Calculated properties

formula	symmetry	case	theory	remark	result
Zr<sub>3</sub>GaN	Cmcm, orthorhombic	uniaxially strained by +2% along [001]	DFT (r2SCAN)	-	density of electronic states g(E) within roughly 0.2 eV on either side of the Fermi level 0.521 states/eV per atom; E<sub>strain</sub> 4.853 meV/atom; tension-positive uniaxial stress 4.500 GPa
Hg<sub>7</sub>Ag<sub>2</sub>	P-31m, trigonal	keeping the Au<sub>7</sub>Ag<sub>2</sub> lattice	BEEF-vdW	-	density of electronic states g(E) within roughly 0.2 eV on either side of the Fermi level 0.327 states/eV per atom
SbBTe	R-3m, rhombohedral	-	mBEEF	-	density of electronic states g(E) within roughly 0.2 eV on either side of the Fermi level 0.389 states/eV per atom
Mg<sub>2</sub>Ir<sub>2</sub>Ga<sub>3</sub>	C2/m, monoclinic	+1.2% isotropic strain within the (001) plane	DFT (r2SCAN)	-	density of electronic states g(E) within roughly 0.2 eV on either side of the Fermi level 0.370 states/eV per atom; direction-averaged in-plane stress σ<sub>ip</sub> (positive for tension) 1.612 GPa
Hf<sub>4</sub>ZrBN<sub>4</sub>	I4/m, tetragonal	-	DFT (LDA)	-	density of electronic states g(E) within roughly 0.2 eV on either side of the Fermi level 0.252 states/eV per atom
Cd8Al	I4/mmm	-	DFT-PBEsol	-	density of electronic states g(E) within roughly 0.2 eV on either side of the Fermi level 0.326 states/eV per atom
LaSn	Cmcm	+1.5% shear strain between [100] and [010]	SCAN+rVV10	-	density of electronic states g(E) within roughly 0.2 eV on either side of the Fermi level 0.739 states/eV per atom; ⟨v<sub>F</sub>⟩ 3.617 10⁵ m/s
CeIrCoSi2	I-4m2	-	DFT-PBEsol	-	density of electronic states g(E) within roughly 0.2 eV on either side of the Fermi level 1.119 states/eV per atom
TiRu<sub>2</sub>MoN<sub>4</sub>	P3m1, trigonal	-	BLYP	-	density of electronic states g(E) within roughly 0.2 eV on either side of the Fermi level 0.714 states/eV per atom
SrNi<sub>2</sub>O<sub>3</sub>	Cmmm, orthorhombic	-	DFT (LDA)	-	density of electronic states g(E) within roughly 0.2 eV on either side of the Fermi level 0.692 states/eV per atom; spin polarisation near the Fermi level -27.90 %; largest single-site spin moment (m<sub>max</sub>) 0.272 μB
V<sub>3</sub>Cr<sub>2</sub>C<sub>2</sub>N<sub>3</sub>	R3m, rhombohedral	-	DFT (r2SCAN)	doubtful: the average over energy may be far from the value at the Fermi level itself, and can even change the other way	density of electronic states g(E) within roughly 0.2 eV on either side of the Fermi level 0.585 states/eV per atom
Co<sub>2</sub>Ag<sub>2</sub>Ru	I4mm, tetragonal	-	DFT (r2SCAN)	doubtful: it relaxed to a cell whose proportions differ from the given one's by over 8%	density of electronic states g(E) within roughly 0.2 eV on either side of the Fermi level 0.567 states/eV per atom; spin polarisation near the Fermi level -43.91 %; largest single-site spin moment (m<sub>max</sub>) 2.164 μB
Nb<sub>5</sub>Ir	Cmmm, orthorhombic	P = 12 GPa	MS-B86bl	-	density of electronic states g(E) within roughly 0.2 eV on either side of the Fermi level 0.551 states/eV per atom
ScNi<sub>2</sub>Pt<sub>2</sub>Au	Imm2, orthorhombic	+1.6% isotropic strain within the (001) plane	OFR2	-	density of electronic states g(E) within roughly 0.2 eV on either side of the Fermi level 0.820 states/eV per atom
TaVN	P4/nmm, tetragonal	-	DFT-PBEsol	-	density of electronic states g(E) within roughly 0.2 eV on either side of the Fermi level 0.414 states/eV per atom
DyRuNi	Imma, orthorhombic	-3.6% isotropic strain within the (100) plane	DFT-PBEsol	doubtful: the cells may be in different spin or electronic states, so their differences needn't come from the stated change	density of electronic states g(E) within roughly 0.2 eV on either side of the Fermi level 2.718 states/eV per atom; spin polarisation near the Fermi level -71.16 %; largest single-site spin moment (m<sub>max</sub>) 4.722 μB; E<sub>strain</sub> 27.74 meV/atom
SnPt2S2Se4	P3m1	-	DFT (LDA)	-	density of electronic states g(E) within roughly 0.2 eV on either side of the Fermi level 0.115 states/eV per atom
RhNi<sub>2</sub>Cu<sub>2</sub>Al<sub>5</sub>	P4mm, tetragonal	+1% isotropic strain within the (001) plane	AM05	-	density of electronic states g(E) within roughly 0.2 eV on either side of the Fermi level 0.365 states/eV per atom
Ce2N2Cl5	Cmmm	-	GAM	-	density of electronic states g(E) within roughly 0.2 eV on either side of the Fermi level 1.175 states/eV per atom
In<sub>2</sub>Ga<sub>2</sub>BSb<sub>5</sub>	R3m, rhombohedral	-	TM	-	density of electronic states g(E) within roughly 0.2 eV on either side of the Fermi level 0.076 states/eV per atom
CaCu<sub>6</sub>Ga<sub>2</sub>	P4/mmm, tetragonal	-	hybrid DFT (HSE06)	-	density of electronic states g(E) within roughly 0.2 eV on either side of the Fermi level 0.315 states/eV per atom
Nb6MnIn	Pm-3	-	hybrid DFT (HSE06)	-	density of electronic states g(E) within roughly 0.2 eV on either side of the Fermi level 0.483 states/eV per atom
Ba6MgPbO2	Fm-3m	-1% biaxial strain in the (001) plane	AM05	-	density of electronic states g(E) within roughly 0.2 eV on either side of the Fermi level 0.972 states/eV per atom
W8Zn	I4/mmm	-	vdW-DF3-opt1	-	density of electronic states g(E) within roughly 0.2 eV on either side of the Fermi level 0.732 states/eV per atom
YCoIn5	P4/mmm	-	DFT (LDA)	-	density of electronic states g(E) within roughly 0.2 eV on either side of the Fermi level 0.327 states/eV per atom
FeSi<sub>2</sub>	Fm-3m, cubic	+3% shear deformation between [110] and [001]	hybrid DFT (HSE06)	-	density of electronic states g(E) within roughly 0.2 eV on either side of the Fermi level 0.573 states/eV per atom; ⟨v<sub>F</sub>⟩ 6.807 10⁵ m/s
SnV<sub>2</sub>S<sub>5</sub>Te	P3m1, trigonal	-	rev-vdW-DF2	-	density of electronic states g(E) within roughly 0.2 eV on either side of the Fermi level 0.488 states/eV per atom; spin polarisation near the Fermi level -53.42 %; largest single-site spin moment (m<sub>max</sub>) 0.704 μB
NbSn<sub>2</sub>S<sub>3</sub>Se<sub>3</sub>	R3, rhombohedral	-	DFT (r2SCAN)	doubtful: the average over energy may be far from the value at the Fermi level itself, and can even change the other way	density of electronic states g(E) within roughly 0.2 eV on either side of the Fermi level 0.226 states/eV per atom
La2Ag3Ni	Pmm2	-	AM05	-	density of electronic states g(E) within roughly 0.2 eV on either side of the Fermi level 0.792 states/eV per atom
TiCr5Tl2	P-4m2	-	DFT (r2SCAN)	doubtful	density of electronic states g(E) within roughly 0.2 eV on either side of the Fermi level 0.670 states/eV per atom
Co2Si3	P-3m1	-	DFT (r2SCAN)	-	density of electronic states g(E) within roughly 0.2 eV on either side of the Fermi level 0.299 states/eV per atom
Sc<sub>3</sub>CoIn<sub>2</sub>	P4/mmm, tetragonal	P = 10 GPa	WC	-	density of electronic states g(E) within roughly 0.2 eV on either side of the Fermi level 0.547 states/eV per atom